When an orthorhombic Sr2HgAsSb(100) slab in Cmc2_1 (6.9 Å slab) is calculated with r2SCAN meta-GGA, the electron affinity is 2.8 eV.

When orthorhombic Ca2Ni4Al3Ga in C222 is calculated with HSE06 hybrid DFT, the calculated band gap is 0.0 eV.

We ran HSE06 hybrid DFT on orthorhombic YRu2BP in Cmcm and found that its calculated band gap is 0.0 eV.

When tetragonal Y2Pd3ZnSi4 in P-4m2 is calculated with HSE06 hybrid DFT, the density of states within about 0.4 eV of the Fermi level is 0.274 states/eV per atom.

We ran HSE06 hybrid DFT on neutral Va(O) in tetragonal Zn3GaO4 in I-42m (calculated in a cell of 32 atoms) and found that its density of states within about 0.4 eV of the Fermi level is 0.070 states/eV per atom.

When Mg(Mn) in L21 MnCo2Sn (site fraction 1/8) is calculated with SevenNet-l3i5 (machine-learned potential), the substitution energy is 0.4 eV.

We ran BEEF-vdW on a monoclinic Sn6S2SeTe3(010) slab in C2/m (6.4 Å slab) (remark: doubtful: it includes the strain energy of another functional's geometry) and found that its surface energy is 0.5 J/m².

We ran r2SCAN meta-GGA on Ta(Sc) (next to 2 In, 2 Mg and 8 Sc) in tetragonal MgSc6In in P4/mmm (site fraction 1/24) and found that its density of states within about 0.4 eV of the Fermi level is 1.299 states/eV per atom.

When a 2D sheet of orthorhombic WSSe in Pnma (1-layer) is calculated with HISS, the mean electron effective mass is 0.27 electron masses.

We ran HSE06 hybrid DFT on hexagonal Ti3SiGe2 in P6_3/mmc and found that its density of states within about 0.4 eV of the Fermi level is 0.245 states/eV per atom.

When trigonal Ti3Se5Te in P31m is calculated with BEEF-vdW, the formation energy is -1.0 eV per atom.

We ran r2SCAN meta-GGA on a monoclinic FeCr2Se4(010) slab in C2/m (7.2 Å slab) and found that its work function is 5.2 eV.

When trigonal Ta3Nb2V2N7 in P3m1 is calculated with PET-OMat-S (machine-learned potential), the elastic constant C44 is 178.4 GPa and the Poisson's ratio (Hill average) is 0.231.

When the (110) surface of MgTaPt2 in P4/mmm (8.1 Å film) is calculated with r²SCAN+SOC, the density of states within about 0.2 eV of the Fermi level is 0.602 states/eV per atom.

When a 2D sheet of monoclinic TaSn3S2Se6 in P2/m (1-layer) is calculated with r²SCAN+D3(BJ), the cleavage energy is 0.3 J/m².

When Ca2Zn3Ga4Si in C222 is calculated with OFR2, the density of states within about 0.4 eV of the Fermi level is 0.249 states/eV per atom.

We ran HSE06 hybrid DFT on the (001) surface of V2Al3 in P4132 (11.6 Å film) (remark: doubtful: it includes the strain energy of another functional's geometry) and found that its surface energy is 1.8 J/m².

When the (010) surface of Sc2Pt2Ga3Al in Cm (10.5 Å film) is calculated with r2SCAN meta-GGA, the work function is 4.4 eV.

We ran PET-OMat-S (machine-learned potential) on Sb(Cr) in tetragonal CrMnPd6 in P4/mmm (site fraction 1/4) and found that its substitution energy is -1.2 eV.

When monoclinic Mg2Cd5HgTe8 in Cm is calculated with r2SCAN meta-GGA, the calculated widest gap near the Fermi level is 1.311 eV and the calculated gap between filled and empty levels is 1.311 eV.

We ran HSE06 hybrid DFT on Zn(Al) (15-fold site) in triclinic Fe3Al2Si3 in P-1 (site fraction 1/8) and found that its substitution energy is 1.2 eV.

We ran r2SCAN meta-GGA on triclinic Sr3Zn8Ga3 in P-1 and found that its lattice constant a is 4.467 Å, its lattice constant b is 8.389 Å and its lattice constant c is 8.493 Å.

We ran r2SCAN meta-GGA on triclinic Ba4Au3 in P-1 and found that its density of states within about 0.2 eV of the Fermi level is 0.659 states/eV per atom.

We ran HISS on Sr2Sc2Bi2S in I4/mmm and found that its density of states within about 0.2 eV of the Fermi level is 0.928 states/eV per atom.

We ran OFR2 on neutral Va(S) (site 3 of 3) in rhombohedral cadmium monosulfide (CdS) in R3m (24-site supercell, μ_S at the S-rich limit) (remark: doubtful: it includes the strain energy of another functional's geometry) and found that its formation energy is 3.0 eV.

We ran DFT (PBEsol) on RuPt9Pd2 in P4/mmm and found that its density of states within about 0.4 eV of the Fermi level is 1.430 states/eV per atom.

When a neutral Mg vacancy (site 5 of 5) in Mg14GaSn in P4/mmm (32-atom cell) is calculated with r²SCAN+rVV10, the density of states within about 0.4 eV of the Fermi level is 0.378 states/eV per atom.

We ran r2SCAN meta-GGA on neutral Va(Ge) in tetragonal AgAlGeSe4 in I-4 (calculated in a cell of 35 atoms) and found that its mean outward shift of the defect site's first shell of neighbours is -0.441 Å and its largest shift of a host atom is 0.727 Å.

When monoclinic Bi3AsSe3 in P2_1/m is calculated with HSE06 hybrid DFT, the calculated widest gap near the Fermi level is 0.833 eV and the calculated gap between filled and empty levels is 0.833 eV.

We ran r²SCAN+rVV10 on V substituting for In in chalcopyrite AgInS2 in I-42d (1 in 10) and found that its net spin moment of the cell is 2 μB and its largest spin moment on one atom is 1.736 μB.

When the (111) surface of Sc6Sn2N in Fm-3m (10.3 Å film) is calculated with HSE06 hybrid DFT, the density of states within about 0.2 eV of the Fermi level is 0.863 states/eV per atom.

When a slab model of the (101) surface of Rh5Al (thickness ≈ 11 Å, indexed as {331} in the underlying cubic cell, Cu substituted for the outermost Rh) is calculated with DFT (PBEsol), the mean distance to the nearest neighbour is 2.551 Å, the height between the outermost atoms is 9.389 Å and the distance from a replaced site to the nearest atom of the rest of the film is 2.540 Å.